| Crystal | Space group | Case | Method | Remark | Formation energy per atom [eV/atom] | experiment |
|---|---|---|---|---|---|---|
| CsCuCl3 | P63/mmc | - | PBEsol | - | -1.16 | - |
| Co2AgLiO4 | C2/m | - | PBEsol | - | -1.06 | - |
| GeSiO4 | P321 | - | PBE | doubtful: it includes the strain energy of another functional's geometry | -2.08 | - |
| GaIn2P2As | P3m1 | - | optB86b-vdW | - | -0.24 | - |
| VReS2Se2 | P3m1 | - | LAK | doubtful: it includes the strain energy of another functional's geometry | -0.47 | - |
| BiBa6Na2SbO12 | R-3 | - | PBE | doubtful: it includes the strain energy of another functional's geometry | -2.19 | - |
| GeSSe | - | 2D form | LDA | - | -0.20 | - |
| NiMn3N | P-4m2 | - | r²SCAN | doubtful: it includes the strain energy of another functional's geometry | -0.37 | - |
| Sc3InN4 | Cmmm | - | PET-MAD-S 1.6 (machine-learned potential) | - | -1.65 | - |
| Tl3BiCl6 | Fm-3m | - | r²SCAN | - | -1.09 | - |
| hexagonal ZnS | - | - | PBE | - | -0.80 | ZnS (phase not stated): formation enthalpy = -48.5 kcal/mol (298 K) |
| Na6CSe | P-6m2 | - | r²SCAN | doubtful: it includes the strain energy of another functional's geometry | 0.04 | - |
| MgAlInO4 | R3m | - | PBE | - | -2.37 | - |
| NbLiO3 | R-3 | ordered R3 structure with 57% unlike-atom pairs | PBEsol | - | -2.56 | NbLiO3 (hexagonal, R3c): formation enthalpy = -1365.2 kJ/mol, or -2.8299 eV/atom (298 K) |
| Pd5Pt3Si8 | Cm | - | r²SCAN | doubtful: it includes the strain energy of another functional's geometry | -0.59 | - |
| ordered Hf0.5Ti0.5Te2 | P-3m1 | - | SevenNet-l3i5 (machine-learned potential) | doubtful: it includes the strain energy of another functional's geometry | -0.76 | - |
| Sn2PbCaO6 | P4/mmm | - | PBE | doubtful: it includes the strain energy of another functional's geometry | -1.55 | - |
| PbSi4Ge5 | Imm2 | - | PBE | - | 0.13 | - |
| AgNiLa | P-62m | - | PBE | - | -0.29 | - |
| NbMgC2 | P4/mmm | - | PBEsol | - | 0.23 | - |
| AlBNP | Pmm2 | - | PET-OMat-S (machine-learned potential) | doubtful: it relaxed to a cell whose proportions differ from the given one's by over 8% | -0.35 | - |
| VZrN2 | P-6m2 | - | PW91 | doubtful: it includes the strain energy of another functional's geometry | -1.25 | - |
| Ir3Gd4Ge8 | Pmm2 | - | PBE+U | - | -0.68 | - |
| RuCoAl2 | P4/mmm | - | PBE | - | -0.62 | - |
| ordered CdSe0.5Te0.5 | P-4m2 | - | MACE-MPA-0+D3(BJ) (machine-learned potential) | - | -0.45 | - |
| La3Mn8B6 | Fmmm | - | PBE | - | -0.21 | - |
| HfSnO4 | Pnc2 | - | AM05 | - | -2.57 | - |
| Mg3CdN2I2 | Cmm2 | - | PBEsol | - | -0.58 | - |
| Sn2AuCu2Ag3 | R3m | - | MACE-MPA-0 (machine-learned potential) | - | 0.06 | - |
| AgKF3 | I4/mcm | - | r²SCAN | doubtful: it includes the strain energy of another functional's geometry | -2.06 | - |
| α-W2C | P-3m1 | - | PBEsol | - | -0.01 | formation enthalpy = -26.4 kJ/mol (298 K) |
| NbSnSi4Ge6 | C222 | - | SevenNet-l3i5 (machine-learned potential) | - | 0.22 | - |